First-principles data

Task: estimate the r²SCAN result for Li2Ti2Ge2O9 (space group P-3c1).
Answer: incompressibility 122 GPa

Q: What does r²SCAN+rVV10 give for In6IrLi5Pt4 (space group F-43m, no. 216)?
A: The cell volume per atom is 17 Å3/atom.

Task: estimate the r²SCAN+rVV10 result for B2ONF (space group Cmcm).
Answer: net magnetic moment μ 0.0 μB per atom

Task: estimate the r²SCAN result for Mo4Re2Se8Sr(011) surface (space group P-1, no. 2).
Answer: surface energy γ 0.5 J/m²

Task: estimate the r²SCAN+rVV10 result for SrY2Te4 (space group R-3m).
Answer: net magnetic moment μ 0.0 μB per atom

Task: estimate the DD-RSH-CAM with spin-orbit coupling result for AcO4V (space group I4_1/amd, no. 141).
Answer: computed difference between the lowest direct and fundamental band gaps (E_dir − Eg) in DD-RSH-CAM 0.14 eV

Q: What does r²SCANh give for HfO48Sr23Te7Th (space group P-1, no. 2)?
A: The net magnetic moment μ is 0.0 μB per atom.

Q: What does r²SCAN give for LaN3W(100) surface (space group Pna2_1, no. 33)?
A: The surface energy γ is 1.5 J/m².

Q: What does r²SCANh give for Ag8Ca3NiO48V16 (space group P4, no. 75)?
A: The computed band gap Eg is 2.4 eV.

Task: estimate the r²SCAN result for FeO4Sr (space group P2_1/c, no. 14).
Answer: cell volume per atom 14 Å3/atom

Q: What does r²SCAN give for LiCa2Mg2AlN4 (space group P21/c)?
A: The G is 86 GPa and the Young's modulus is 205 GPa.

Task: estimate the r²SCANh result for the neutral O vacancy in B2HfNiO6 (space group R-3, no. 148) (O-rich).
Answer: defect formation energy 6.8 eV

Q: What does HSE06 give for Ga19K13S32 (space group P1, no. 1)?
A: The computed energy gap including spin-orbit interaction is 3.36 eV.

Q: What does DD-r²SCANH with spin-orbit coupling give for Ba4Bi2Se (space group I-42d)?
A: The bandgap difference (lowest direct − fundamental, DD-r2SCANH) is 0.00 eV.

Task: estimate the r²SCAN result for Pd3Zr(0001) surface (space group P6_3/mmc, no. 194).
Answer: surface energy γ 1.6 J/m²

Task: estimate the G0W0 with spin-orbit coupling result for ordered Cd0.25Zn0.75GaSbTe (space group Cm, no. 8).
Answer: computed band gap Eg 1.2 eV